DFT results

PBEsol + Landauer transport gives Cl at the Σ5 (001) twist grain boundary in fcc Rh (substituting for Rh, 1.38 solute atoms per nm²) (remark: the same calculation in r2SCAN missed its lab check on pure metals' clean boundaries; may not be converged) a solute contribution to the specific grain boundary resistance of 0.045 fΩ m², an areal resistance of 0.466 fΩ m², a 1 − T̄ (T̄ = mean electron transmission probability) of 52.4 % and an area-normalised Landauer conductance, G/A of 1.125 ×10¹⁵ S/m².
LAK + Landauer transport gives Sn at the Σ5 (210)[001] symmetric tilt grain boundary in bcc Mo (substituting for Mo, 1.13 solute atoms per nm²) (remark: the same calculation in r2SCAN missed its lab check on pure metals' clean boundaries; may not be converged) a solute contribution to the specific grain boundary resistance of 0.048 fΩ m², an areal resistance of 1.04 fΩ m², a 1 − T̄ (T̄ = mean electron transmission probability) of 54.8 % and an area-normalised Landauer conductance, G/A of 0.5273 ×10¹⁵ S/m².
LAK + Landauer transport predicts that B at the Σ3 (111)[1-10] symmetric tilt grain boundary (coherent twin) in fcc Ir (interstitial, 5.21 solute atoms per nm²) (remark: the same calculation in r2SCAN missed its lab check on pure metals' clean boundaries; the solute hardly binds there; the solute's site lies off the boundary plane; may not be converged) has a solute contribution to the specific grain boundary resistance of 0.145 fΩ m², an areal resistance of 0.245 fΩ m², a 1 − T̄ (T̄ = mean electron transmission probability) of 31.2 % and an area-normalised Landauer conductance, G/A of 1.276 ×10¹⁵ S/m².
PBEsol + Landauer transport gives Co at a (10-11)[1-210] STGB in hcp Ru (substitutional at Ru site, 2.53 solute atoms/nm²) (remark: the same calculation in r2SCAN missed its lab check on pure metals' clean boundaries; what a magnetic solute adds depends strongly on the functional; the functionals differ on the solute's moment; may not be converged; its magnetic state is unsure) a solute contribution to the specific grain boundary resistance of 0.035 fΩ m², an areal resistance of 0.319 fΩ m², a 1 − T̄ (T̄ = mean electron transmission probability) of 34.0 % and an area-normalised Landauer conductance, G/A of 1.067 ×10¹⁵ S/m².
PBEsol + Landauer transport predicts that Mn solute at the Σ13(320)[001] symmetric tilt grain boundary of fcc Cu (substitutional at Cu site, 4.34 solute atoms/nm²) (remark: the same calculation in r2SCAN missed its lab check on pure metals' clean boundaries; what a magnetic solute adds depends strongly on the functional; may not be converged) has a solute contribution to the specific grain boundary resistance of 0.153 fΩ m², an areal resistance of 0.268 fΩ m², a 1 − T̄ (T̄ = mean electron transmission probability) of 23.8 % and an area-normalised Landauer conductance, G/A of 0.8882 ×10¹⁵ S/m².
LAK + Landauer transport gives P substituting for Ni at the Σ3 (111)[1-10] symmetric tilt grain boundary in CsCl-type NiAl (7.04 solute atoms per nm²) (remark: the same calculation in r2SCAN missed its lab check on pure metals' clean boundaries; the solute changed the boundary's structure; may not be converged) a solute contribution to the specific grain boundary resistance of 0.359 fΩ m², an areal resistance of 1.08 fΩ m², a 1 − T̄ (T̄ = mean electron transmission probability) of 53.7 % and an area-normalised Landauer conductance, G/A of 0.4983 ×10¹⁵ S/m².
LAK + Landauer transport predicts that S substituting for Si at the Σ9 (221)[1-10] symmetric tilt grain boundary in fluorite CoSi2 (number of solute atoms per unit GB area = 0.79 nm⁻²) (remark: the same calculation in r2SCAN missed its lab check on pure metals' clean boundaries; may not be converged) has a solute contribution to the specific grain boundary resistance of -0.080 fΩ m², an areal resistance of 1.97 fΩ m², a 1 − T̄ (T̄ = mean electron transmission probability) of 61.4 % and an area-normalised Landauer conductance, G/A of 0.3114 ×10¹⁵ S/m².
LAK + Landauer transport predicts that interstitial B at the Σ7 (321)[-111] symmetric tilt grain boundary in CsCl-type RuAl (number of solute atoms per unit GB area = 3.0 nm⁻²) (remark: the same calculation in r2SCAN missed its lab check on pure metals' clean boundaries; the solute changed the boundary's structure; may not be converged) has a solute contribution to the specific grain boundary resistance of 0.19 fΩ m², an areal resistance of 1.37 fΩ m², a 1 − T̄ (T̄ = mean electron transmission probability) of 65.2 % and an area-normalised Landauer conductance, G/A of 0.4746 ×10¹⁵ S/m².
PBEsol + Landauer transport predicts that Ti on the Al site at the Σ5 (210)[001] symmetric tilt grain boundary of L1_2 Al₃Sc (number of solute atoms per unit GB area = 0.89 nm⁻²) (remark: the same calculation in r2SCAN missed its lab check on pure metals' clean boundaries; what a magnetic solute adds depends strongly on the functional; the functionals differ on the solute's moment; may not be converged; its magnetic state is unsure) has a solute contribution to the specific grain boundary resistance of 0.48 fΩ m², an areal resistance of 1.96 fΩ m², a 1 − T̄ (T̄ = mean electron transmission probability) of 53.2 % and an area-normalised Landauer conductance, G/A of 0.2708 ×10¹⁵ S/m².
r²SCAN + Landauer transport predicts that Sn substituting for Al at the (101)[010] symmetric tilt grain boundary in θ-CuAl2 (1.08 solute atoms per nm²) (remark: this method missed its lab check on pure metals' clean boundaries; a lower structure of the clean boundary exists; may not be converged) has a solute contribution to the specific grain boundary resistance of 0.028 fΩ m², an areal resistance of 0.696 fΩ m², a 1 − T̄ (T̄ = mean electron transmission probability) of 40.5 % and an area-normalised Landauer conductance, G/A of 0.5811 ×10¹⁵ S/m².
LAK + Landauer transport gives interstitial C at the (110) twin boundary in MnP-type NiSi (2.94 solute atoms per nm²) (remark: the same calculation in r2SCAN missed its lab check on pure metals' clean boundaries) a solute contribution to the specific grain boundary resistance of 1.24 fΩ m², an areal resistance of 2.42 fΩ m², a 1 − T̄ (T̄ = mean electron transmission probability) of 59.2 % and an area-normalised Landauer conductance, G/A of 0.2444 ×10¹⁵ S/m².
r²SCAN + Landauer transport gives Ti-decorated Σ5 (310)[001] symmetric tilt GB in face-centred cubic Al (substitutional at Al site, 3.96 solute atoms/nm²) (remark: this method missed its lab check on pure metals' clean boundaries; the solute hardly binds there; the solute's site lies off the boundary plane; the solute changed the boundary's structure; may not be converged) a solute contribution to the specific grain boundary resistance of 0.486 fΩ m², an areal resistance of 0.831 fΩ m², a 1 − T̄ (T̄ = mean electron transmission probability) of 54.4 % and an area-normalised Landauer conductance, G/A of 0.6550 ×10¹⁵ S/m².